Computed values

compound & space group & method & remark & result \\
\hline
NaC2O2 & C2/m & GGA-PBEsol & doubtful & hole conductivity effective mass (directional harmonic mean) 2.755 m₀ \\
Cd$_{7}$S$_{4}$Se$_{3}$ & R3m & AK13 & - & hole conductivity effective mass (directional harmonic mean) 0.636 m₀ \\
CsZnBiBr6 & P312 & SOGGA & doubtful & hole conductivity effective mass (directional harmonic mean) 5.492 m₀ \\
CaCs$_{2}$STe & Ima2 & r2SCAN+D3(BJ)-ATM & - & hole conductivity effective mass (directional harmonic mean) 1.144 m₀; maximum phonon frequency at Γ (simulation cell) 295.7 1/cm \\
LuO$_{4}$Sb & Cmmm & vdW-DF-cx & - & hole conductivity effective mass (directional harmonic mean) 2.550 m₀ \\
AlB$_{2}$GaN$_{4}$ & Cm & GGA-PBEsol & - & hole conductivity effective mass (directional harmonic mean) 0.653 m₀; Hill shear modulus 174.8 GPa; Hill-averaged Young's modulus 429.4 GPa; Poisson's ratio (Hill) 0.228; theoretical Vickers hardness (H$_{v}$, empirical model) 26.40 GPa \\
LaMg$_{2}$O$_{6}$Ta & P2$_{1}$/c & r²SCAN & doubtful & hole conductivity effective mass (directional harmonic mean) 1.058 m₀ \\
Ba$_{2}$CaTe$_{3}$ & P$\bar{3}$m1 & N12 & - & hole conductivity effective mass (directional harmonic mean) 0.394 m₀; Hill shear modulus 18.06 GPa; Hill-averaged Young's modulus 45.57 GPa; elastic constant C$_{11}$ 53.30 GPa; elastic constant C$_{12}$ 18.15 GPa \\